DFT results

Calculations on COOH adsorbed at Ru(0001) with 1.9 nm⁻² of pre-adsorbed chd (1.59 nm² cell, chd: 1,3-cyclohexadiene) with rev-vdW-DF2 (remark: this method missed its lab check on clean surfaces; the clean surface's cell may differ in width) yield a change in adsorption energy relative to the clean surface (positive = weaker binding) of 0.01 eV.